| Formula | Space group | experiment | Functional | Result |
|---|---|---|---|---|
| Al1 Fe6 Ge1 | P4/mmm | - | GGA-PBEsol | minority-spin electron-phonon coupling constant λ 0.38; minority-spin transport electron-phonon coupling constant 0.38 |
| B1 Co4 Pr1 | P6/mmm | - | GGA-PBEsol | minority-spin electron-phonon coupling constant λ 1.73; minority-spin transport electron-phonon coupling constant 1.69 |
| Ga3 Pd7 | C2/m | - | r²SCAN | dimensionless electron–phonon coupling (EPC) strength λ 0.25; percentage of the electron-phonon coupling constant λ from the three lowest branches 32 %; superconducting critical temperature T_c 0.00 K; T_c^aniso 0.00 K; γ (with electron-phonon mass enhancement) 8.4 mJ/(K² mol of formula units); total DOS at the Fermi level (both spins) 0.29 per eV per atom |
| Ca2 Ni7 P4 | Pmn21 | - | GGA-PBEsol | dimensionless electron–phonon coupling (EPC) strength λ 0.31; percentage of the electron-phonon coupling constant λ from the three lowest branches 10 %; superconducting critical temperature T_c 0.00 K; T_c^aniso 0.00 K; γ (with electron-phonon mass enhancement) 23 mJ/(K² mol of formula units); total DOS at the Fermi level (both spins) 0.57 per eV per atom |
| Sc1 Te1 | P63/mmc | - | PBEsol + SOC | dimensionless electron–phonon coupling (EPC) strength λ 0.29; percentage of the electron-phonon coupling constant λ from the three lowest branches 28 %; superconducting critical temperature T_c 0.00 K; T_c^aniso 0.00 K; γ (with electron-phonon mass enhancement) 3.5 mJ/(K² mol of formula units); total DOS at the Fermi level (both spins) 0.58 per eV per atom |
| La1 Pd1 Tl1 | P-62m | - | r²SCAN | dimensionless electron–phonon coupling (EPC) strength λ 0.64; percentage of the electron-phonon coupling constant λ from the three lowest branches 24 %; superconducting critical temperature T_c 1.8 K; T_c^aniso 1.9 K; McMillan superconducting critical temperature 2.0 K; critical temperature T_c estimated with the Allen–Dynes equation 2.1 K |
| C3 Hf1 Zr2 | P-3m1 | - | r²SCAN | dimensionless electron–phonon coupling (EPC) strength λ 0.19; percentage of the electron-phonon coupling constant λ from the three lowest branches 16 %; superconducting critical temperature T_c 0.00 K; T_c^aniso 0.00 K; γ (with electron-phonon mass enhancement) 2.1 mJ/(K² mol of formula units); total DOS at the Fermi level (both spins) 0.13 per eV per atom |
| Au1 Sb2 | Pa-3 | superconducting temperature 0.58 K | r²SCAN | dimensionless electron–phonon coupling (EPC) strength λ 0.39; percentage of the electron-phonon coupling constant λ from the three lowest branches 23 %; superconducting critical temperature T_c 0.12 K; T_c^aniso 0.17 K; McMillan superconducting critical temperature 0.15 K; critical temperature T_c estimated with the Allen–Dynes equation 0.15 K |
| Mg3 Rh4 Si1 | I4/mmm | - | r²SCAN | dimensionless electron–phonon coupling (EPC) strength λ 0.15; percentage of the electron-phonon coupling constant λ from the three lowest branches 31 %; superconducting critical temperature T_c 0.00 K; T_c^aniso 0.00 K; γ (with electron-phonon mass enhancement) 6.9 mJ/(K² mol of formula units); total DOS at the Fermi level (both spins) 0.32 per eV per atom |
| Ga2 Mg1 Sc2 | P4/mbm | - | r²SCAN | dimensionless electron–phonon coupling (EPC) strength λ 0.41; percentage of the electron-phonon coupling constant λ from the three lowest branches 16 %; superconducting critical temperature T_c 0.38 K; T_c^aniso 0.45 K; McMillan superconducting critical temperature 0.44 K; critical temperature T_c estimated with the Allen–Dynes equation 0.45 K |
| Al3 Ru4 Zr1 | P4/mmm | - | r²SCAN | dimensionless electron–phonon coupling (EPC) strength λ 0.34; percentage of the electron-phonon coupling constant λ from the three lowest branches 29 %; superconducting critical temperature T_c 0.00 K; T_c^aniso 0.12 K; γ (with electron-phonon mass enhancement) 19 mJ/(K² mol of formula units); total DOS at the Fermi level (both spins) 0.76 per eV per atom |
| ordered Zr0.75Ti0.25N | R-3m | - | r²SCAN | dimensionless electron–phonon coupling (EPC) strength λ 0.83; percentage of the electron-phonon coupling constant λ from the three lowest branches 26 %; superconducting critical temperature T_c 13 K; T_c^aniso 13 K; McMillan superconducting critical temperature 14 K; critical temperature T_c estimated with the Allen–Dynes equation 15 K |
| Zr10Ge7 | P-31m | - | r²SCAN | dimensionless electron–phonon coupling (EPC) strength λ 0.33; percentage of the electron-phonon coupling constant λ from the three lowest branches 9 %; superconducting critical temperature T_c 0.00 K; T_c^aniso 0.00 K; γ (with electron-phonon mass enhancement) 24 mJ/(K² mol of formula units); total DOS at the Fermi level (both spins) 0.46 per eV per atom |
| Au3 Te4 Ti1 | P-43m | - | PBEsol + SOC | dimensionless electron–phonon coupling (EPC) strength λ 0.54; percentage of the electron-phonon coupling constant λ from the three lowest branches 22 %; superconducting critical temperature T_c 0.70 K; T_c^aniso 0.75 K; McMillan superconducting critical temperature 0.86 K; critical temperature T_c estimated with the Allen–Dynes equation 0.88 K |
| Ga6 La1 Pt1 | P4/mmm | - | r²SCAN | dimensionless electron–phonon coupling (EPC) strength λ 0.44; percentage of the electron-phonon coupling constant λ from the three lowest branches 25 %; superconducting critical temperature T_c 0.42 K; T_c^aniso 0.46 K; McMillan superconducting critical temperature 0.51 K; critical temperature T_c estimated with the Allen–Dynes equation 0.52 K |
| monoclinic Pt3Si | - | - | r²SCAN | dimensionless electron–phonon coupling (EPC) strength λ 0.13; percentage of the electron-phonon coupling constant λ from the three lowest branches 23 %; superconducting critical temperature T_c 0.00 K; T_c^aniso 0.00 K; γ (with electron-phonon mass enhancement) 1.6 mJ/(K² mol of formula units); total DOS at the Fermi level (both spins) 0.15 per eV per atom |
| C14 MgIr2 | - | - | PBEsol + SOC | dimensionless electron–phonon coupling (EPC) strength λ 0.53; percentage of the electron-phonon coupling constant λ from the three lowest branches 16 %; superconducting critical temperature T_c 1.3 K; T_c^aniso 1.4 K; McMillan superconducting critical temperature 1.5 K; critical temperature T_c estimated with the Allen–Dynes equation 1.5 K |
| Mo1 W3 | Immm | - | r²SCAN | dimensionless electron–phonon coupling (EPC) strength λ 0.29; percentage of the electron-phonon coupling constant λ from the three lowest branches 25 %; superconducting critical temperature T_c 0.00 K; T_c^aniso 0.00 K; γ (with electron-phonon mass enhancement) 5.0 mJ/(K² mol of formula units); total DOS at the Fermi level (both spins) 0.42 per eV per atom |
| Lu4Ir7Ge6 | Im-3m | - | r²SCAN | dimensionless electron–phonon coupling (EPC) strength λ 0.22; percentage of the electron-phonon coupling constant λ from the three lowest branches 6 %; superconducting critical temperature T_c 0.00 K; T_c^aniso 0.00 K; γ (with electron-phonon mass enhancement) 15 mJ/(K² mol of formula units); total DOS at the Fermi level (both spins) 0.30 per eV per atom |
| Ni9 Ti2 Zr1 | R-3m | - | r²SCAN | dimensionless electron–phonon coupling (EPC) strength λ 0.08; percentage of the electron-phonon coupling constant λ from the three lowest branches 15 %; superconducting critical temperature T_c 0.00 K; T_c^aniso 0.00 K; γ (with electron-phonon mass enhancement) 7.4 mJ/(K² mol of formula units); total DOS at the Fermi level (both spins) 0.24 per eV per atom |
| La2Y2Rh3 | I213 | - | r²SCAN | dimensionless electron–phonon coupling (EPC) strength λ 0.63; percentage of the electron-phonon coupling constant λ from the three lowest branches 28 %; superconducting critical temperature T_c 1.3 K; T_c^aniso 1.3 K; McMillan superconducting critical temperature 1.5 K; critical temperature T_c estimated with the Allen–Dynes equation 1.5 K |
| Al4 Ni1 Y1 | Cmcm | - | r²SCAN | dimensionless electron–phonon coupling (EPC) strength λ 0.33; percentage of the electron-phonon coupling constant λ from the three lowest branches 19 %; superconducting critical temperature T_c 0.00 K; T_c^aniso 0.00 K; γ (with electron-phonon mass enhancement) 6.7 mJ/(K² mol of formula units); total DOS at the Fermi level (both spins) 0.36 per eV per atom |
| Cu1 Mg3 Rh1 Y3 Zn1 | P-6 | - | r²SCAN | dimensionless electron–phonon coupling (EPC) strength λ 0.45; percentage of the electron-phonon coupling constant λ from the three lowest branches 26 %; superconducting critical temperature T_c 0.51 K; T_c^aniso 0.51 K; McMillan superconducting critical temperature 0.59 K; critical temperature T_c estimated with the Allen–Dynes equation 0.60 K |
| Al2 Co1 Y1 | Cmcm | - | r²SCAN | dimensionless electron–phonon coupling (EPC) strength λ 0.44; percentage of the electron-phonon coupling constant λ from the three lowest branches 24 %; superconducting critical temperature T_c 0.69 K; T_c^aniso 0.88 K; McMillan superconducting critical temperature 0.81 K; critical temperature T_c estimated with the Allen–Dynes equation 0.82 K |